DFT results

compound	space group	case	method	remark	result	lab value
Ag8CuLa10Zn	#139	-	DFT (PBEsol)	-	mean density of states in a window of roughly ±0.4 eV centred on EF 1.065 states/eV per atom; largest normal-mode wavenumber at the simulation cell's Brillouin-zone center 137.0 1/cm; energy of mixing ΔE_mix (reference states: La5Ag4Cu and La5Ag4Zn, both in space group P4/mmm) 3.624 meV per atom	-
AlB3N2P2	#8	-	evGW0@r²SCAN	-	calculated energy band gap 2.80 eV	-
AuCoSn6	#148	Al-for-Co substitution (Al(Co)), 1/4 substitution	r²SCAN-L	doubtful: it includes the strain energy of another functional's geometry	energy of substitution 0.49 eV	-
Ca3LaMg4	#123	neutral La-on-Mg antisite (La(Mg)) (next to 4 Ca and 4 La), 32-atom supercell	DFT (PBEsol)	-	mean density of states in a window of roughly ±0.4 eV centred on EF 0.951 states/eV per atom	-
scheelite LuO4P(001) surface	-	thickness t = 11.0 Å	HLE16	-	E_vac − E_CBM 2.85 eV	-
Ge2HfZr	#166	neutral Ge monovacancy (V(Ge)), supercell size: 52 atoms, reference: pure elements	PET-MAD-S 1.6 (machine-learned potential)	-	defect formation enthalpy ΔHf 2.23 eV	-
CuPt9Zn2	#123	neutral Pt monovacancy (V(Pt)) (site 1 of 4), supercell size: 48 atoms, reference: pure elements	r2SCAN meta-GGA	doubtful	defect formation enthalpy ΔHf 1.56 eV	-
Nb2Ta2W5	#71	-	r²SCAN+D3(BJ)-ATM	-	formation enthalpy -0.06 eV/atom	-
Au2Ga2ScY(11-20) surface	#164	thickness t = 8.8 Å	HISS	-	calculated energy band gap 0.00 eV	-
Ge2O5Sr	#15	In-for-Ge substitution (In(Ge)) (6-fold site), 1/8 substitution	vdW-DF2	-	total spin moment per cell 1 Bohr magnetons; largest local magnetic moment (spin contribution) 0.219 Bohr magnetons	-
chalcopyrite AgGaSe2	#122	-	MACE-MPA-0 (machine-learned potential)	-	formation enthalpy -0.47 eV/atom	formation enthalpy -239.4 kJ/mol (298 K, EMF)
Nb5W3	#123	neutral W monovacancy (V(W)) (site 1 of 2), 32-atom supercell	r2SCAN meta-GGA	-	mean radial displacement of the defect's first coordination shell (positive outward) -0.028 Å; maximum displacement of a host atom from its unrelaxed position 0.033 Å	-